Simulation summary

PH3 adsorbed on Si(111), with one H on each top Si atom, coverage 0.87 per nm², intact / r²SCAN+rVV10 / deformation energy of the surface 0.00 eV / E_def(adsorbate) 0.00 eV / E_int between the deformed adsorbate and surface -0.12 eV / non-local dispersion part of the adsorption energy -0.09 eV / adsorption-induced change in zero-point energy 0.03 eV / maximum adsorbate vibrational wavenumber (harmonic approximation) 2399 1/cm
Cl in place of one Mo atom 4.6 Å below the Si-terminated hexagonal MoSi2(10-11) surface, Cl relaxes off the site / BEEF-vdW on rescaled rev-vdW-DF2 geometries (remark: the same calculation in rev-vdW-DF2 missed its lab check on pure metals; a host atom moved far off its site) / substitutional formation energy E_f (μ_Cl from gaseous HCl minus 1/2 H2, μ_Mo from bulk solid Mo) 5.86 eV
3C-SiC [F-43m], Sn on C's site, neutral, 1e20 defects/cm³ / r²SCAN + T-matrix and Boltzmann transport (remark: this method missed its lab check) / average rate of phonon scattering by defects at 2 THz 1.8 ns⁻¹ / average rate of phonon scattering by defects at 3 THz 27 ns⁻¹ / average rate of phonon scattering by defects at 4 THz 760 ns⁻¹ / average rate of phonon scattering by defects at 6 THz 72 ns⁻¹ / average rate of phonon scattering by defects at 8 THz 130 ns⁻¹ / average rate of phonon scattering by defects at 12 THz 120 ns⁻¹
wurtzite AlN with 8.33% La on the cation sublattice, the La atoms occupying only every other basal plane, fully relaxed Al44La4N48 supercell / HSE06 on r²SCAN+rVV10 geometries (remark: this method missed its lab check) / calculated bandgap (counting any defect levels) 4.03 eV
isolated Cu adatom on a pseudomorphic Ta monolayer on W(110) / r²SCAN+rVV10 (remark: the added element's arrangement is assumed) / d_min(adatom–Ta) at the saddle point of the lowest-energy hopping path 2.52 angstrom / height above the topmost atom of the clean surface at the saddle point of the lowest-barrier hop 2.07 angstrom / net Bader charge at the saddle point of the lowest-energy hopping path -0.37 e / Hirshfeld spin moment (absolute value) of the diffusing adatom at the top of the lowest hopping barrier 0.00 μ_B
tetragonal (P42/nmc) ZrO2 with Y on 12.5% of the cation sites and compensating vacancies on 3.12% of the O sites, clamped to the polar phase's (111) plane at -2% biaxial strain, in its own lowest orientation, one quasi-random Zr28Y4O62 cell / r²SCAN+rVV10 (remark: not checked against measurements) / mean high-frequency relative permittivity 4.94
N2_i molecule in a-In-Ga-Zn-O at an In:Ga:Zn atomic ratio of 3:1:1, site-averaged next to voids, Fermi level at Ec, reference state: gaseous N2 / HSE06 (relaxed in HSE06) (remark: a learned potential made the glass; not checked against measurements; without dispersion) / ΔEf (charge 0) 1.21 eV
Ag + O dissociation channel of the isolated AgO molecule / r²SCAN-D4//ωB97X-D3(BJ) (remark: not checked against measurements) / bond dissociation energy D_0 2.18 eV
gas-phase dissociation CH2FCN⁻ (much stretched) → CHFCN⁻ + H, parent molecule: fluoroacetonitrile / ωB97M-V//ωB97X-D3(BJ) (remark: not checked against measurements) / ΔE of dissociation at 0 K 2.34 eV
wurtzite Al0.67Sc0.33N(0001) film sandwiched between two Pt(111) electrodes under short-circuit boundary conditions, 8 cation planes thick, ordered alloy with zigzag chains of the rarer cation, fcc Pt strained to fit the film, abrupt single-domain model, with 2/3 N added for each outermost cation at its top interface, at the top electrode / RPBE on r²SCAN+rVV10 geometries (remark: the same calculation in r2SCAN+rVV10 missed its lab check; an electrode reconstructed; includes any change in the interface's bonding) / switching-induced shift of the electron injection barrier (P away from minus toward the electrode) 0.12 eV
a-InGaZnO4 cooled at a rate of 3 × 10¹² K/s, Ga atom (bonded to 4 O at 1.83 to 1.86 Å) (the lower in coupling of 2 such), sample 7, generated by quenching, no defect introduced / LAK on r²SCAN geometries (remark: such values missed their lab check; a learned potential made the glass) / quadrupole interaction constant C_Q of the ⁷¹Ga nucleus -14.8 MHz
CH3C(C)CH2(ads) → CH3C(C)CH(ads) + H(ads) on Al-terminated γ-TiAl(110) / RPBE//rev-vdW-DF2 (remark: not checked against measurements) / energy change of the surface reaction, each species adsorbed on its own -0.23 eV
SiH3OCH3* → SiH2OCH3* + H* on the Si-terminated NbSi2(10-12) surface / harmonic transition-state theory on r²SCAN+rVV10//rev-vdW-DF2 (remark: the same calculation in rev-vdW-DF2 missed its lab check on barriers; the surface itself rearranges) / log10 of the reverse rate constant in s⁻¹ at 300 °C, per site at unit coverages 7.5
wurtzite gallium nitride, As substituting for N complexed with a F interstitial, charge -1, atom: As with 4 Ga at 2.24 to 2.26 Å, part of the defect / r2SCAN / ground-state Bader charge of As -0.94 e
lithium and niobium co-doped GaN, hexagonal BN-like polymorph with planarity enforced, 8.33% and 8.33% of cation sites respectively, 0 GPa, Ga40Li4Nb4N48 quasirandom supercell, single configuration / HSE06 on r²SCAN+rVV10 geometries (remark: this method missed its lab check) / calculated bandgap (counting any defect levels) 1.72 eV
H interstitial in an amorphous In-Zn mixed oxide (In:Zn = 1:3 by moles of metal), N = 153 atoms, sample 7, EF − E_CBM = 0, with respect to ½H2 / HSE06 (remark: a learned potential made the glass; the activation energy is too high, to judge by measurements) / formation plus migration energy for long-range diffusion, from the lowest-energy site, charge state +1 -0.05 eV
PbSnO3 (4H), relaxed to zero stress / HSE06 on r²SCAN+rVV10 geometries (remark: not checked against measurements; the 4H hexagonal cell's phonons weren't tested) / E − E_perovskite 203.2 meV per formula unit
adsorbate-free amorphous HfO2, etch step COF2(g) → COF (on 1 Hf and 1 O) + F (on 2 Hf) (COF2 breaking its C-F bond), A = 1.19 nm² per surface cell / r²SCAN+rVV10 (remark: not checked against measurements; no saddle was found; one patch of a glass that a learned potential made; the barrier from the intact adsorbed state is unknown) / activation energy referenced to the starting configuration of the path 0.00 eV
layered hexagonal (held flat) ZnO with Li on 25% of the cation sites and Sc on 25% of the cation sites, stress-free, one quasi-random Zn24Li12Sc12O48 cell / r²SCAN+rVV10 (remark: not checked against measurements) / ΔE relative to wurtzite -1.5 meV per formula unit
gas-phase reaction WCl5 + cyclo[CH2SiH2CH2SiH2] → W(CH2SiH2CH2SiH2Cl)Cl4, second reactant: a molecular model of a carbosilane ring of two Si; surface modeled: a low-k organosilicate / ωB97M-V//ωB97X-D3(BJ) (ωB97X-V for some structures) / Eckart tunneling correction factor for the highest transition state at 100 °C 1 / Eckart tunneling correction factor for the highest transition state at 200 °C 1 / Eckart tunneling correction factor for the highest transition state at 300 °C 1 / Eckart tunneling correction factor for the highest transition state at 400 °C 1
amorphous Al2O3 with 7.2 OH per nm², reaction C6H5FN* + H* → FC6H4NH2 at a full inhibitor layer of FC6H4NH2 (bound by FC6H4NH2 + OH* → C6H5NF* + H2O; 3.6 per nm²), 1.11 nm² cell / r²SCAN+rVV10 (remark: this method missed its lab check on layers' densities and losses; one patch of a glass that a learned potential made; the slab has a lower form) / Ea 0.81 eV / reaction energy with products adsorbed 0.17 eV / reaction energy to the separated products 1.33 eV / product desorption energy 1.15 eV
ScF3(100) at its fivefold site, reaction Sc* + 3 F* + 3 H(Me2amd)(g) → Sc vacancy + Sc(Me2amd)3(g) + 3 HF(g) (Me2amd = N,N'-dimethylacetamidinate) at a top Sc atom (originally bonded to 5 F), A = 1.62 nm² per surface cell / HSE06-D3(BJ)//r²SCAN+rVV10 (remark: r2SCAN+rVV10 missed its lab check on which materials etch; the vacancy's form may be peculiar to r2SCAN+rVV10) / overall energy of reaction per atom etched 6.71 eV
zinc-blende Si0.5Ge0.5, P substituting for Ge complexed with an O interstitial, an ordered alloy, charge -1, atom: O with 2 Si at 1.72 to 1.73 Å, part of the defect / r²SCAN ΔSCF (remark: such values missed their lab check; one k-point can split like atoms by about 0.3 eV) / O 1s XPS chemical shift vs. interstitial O (q = 0) -0.86 eV / initial-state term of ΔEB(O 1s) (reference: interstitial O, defect charge 0) -0.57 eV / final-state component of the O 1s CLS (vs. O_i with q = 0) -0.29 eV
RbAu3Ga2 [Pnma], r2SCAN structure, axes b < c < a / LAK + Boltzmann transport with a constant mean free path (remark: the same calculation in r2SCAN missed its lab check; so anisotropic that a polycrystal's value can lie far from the mean) / weak-field ordinary Hall coefficient at 295 K with the magnetic field along the a axis -15.7 ×10⁻¹⁰ m³/C / ordinary Hall effect (OHE) coefficient in a weak b-axis magnetic field at 295 K (negative for electrons) 20.2 ×10⁻¹⁰ m³/C / weak-field ordinary Hall constant at 295 K for a c-axis field (positive if hole-like) 9.12 ×10⁻¹⁰ m³/C / 295 K ordinary Hall coeff. (low field, avg. over directions, − for electrons, + for holes) 4.53 ×10⁻¹⁰ m³/C